GeSi5 (C2), Ge_Si[0] center (site 1 of 6), 48-atom cell / HSE / theoretical widest gap near the Fermi level: 1.066 eV / theoretical gap between filled and empty levels: 1.066 eV
Ti3Mo5 (C2/m), (010) slab, 11.2 Å film / r²SCAN+D3(BJ)-ATM / surface energy: 2.77 J/m2
silica (P1), Fe_Si center (site 4 of 4), 1 in 8 / MVS / net spin moment of the cell: 4 μB / largest spin moment on one atom: 3.357 μB
NbW2Mo, (010) film, about 9 Å thick (on the ordered crystal's own axes), with Ta for the outermost Mo / MGGAC / work function: 4.87 eV
BaMgAg (P4/nmm), (100) slab, 11.7 Å film / HSE (remark: doubtful) / density of states within about 0.2 eV of the Fermi level: 0.616 states/eV per atom
TiTe4 (P4/mcc), (110) surface, 18.2 Å film / WC / density of states within about 0.2 eV of the Fermi level: 0.349 states/eV per atom
Sc6FeZn5 (Immm), (001) slab, 6.9 Å film / GGA-PBEsol / work function: 3.82 eV
KSb4F13 (I-4), V_Sb[0] center, 36-atom cell, from the pure elements / SevenNet-l3i5+D3(BJ) (machine-learned potential) / formation energy: 4.62 eV
Nb6Mn5Ru (Immm) / PET-OMat-S (machine-learned potential) / lowest optical phonon at the zone centre (negative if imaginary): 127.1 cm⁻¹
InAlBP3 (P3m1), As substituting for P (next to 1 B), 1 in 27 / r²SCAN / theoretical widest gap near the Fermi level: 0.392 eV / theoretical gap between filled and empty levels: 0.392 eV
La6P3As2Bi (P-1) / r²SCAN / lattice constant a: 4.373 Å / lattice constant b: 8.819 Å / lattice constant c: 9.825 Å
SnSb2Te4 (R-3m), Y_Sb center, 1 in 8 / SevenNet-l3i5 (machine-learned potential) (remark: doubtful: it includes the strain energy of another functional's geometry) / substitution energy: -3.01 eV
YbAgIn2 (Cmcm) / r²SCAN (remark: doubtful: two programs disagree under PBEsol) / density of states within about 0.4 eV of the Fermi level: 3.459 states/eV per atom
AlBiO4 (Cmmm), (100) slab, 13.0 Å film / r²SCAN / surface energy: 1.69 J/m2
C15 NbCr2 (Fd-3m), Pb_Nb center, 1 in 8 / LAK (remark: doubtful: it includes the strain energy of another functional's geometry) / substitution energy: 1.96 eV
Ag2TeS2Se (Cc), Po substituting for Te, 1 in 8 / HSE / substitution energy: 0.03 eV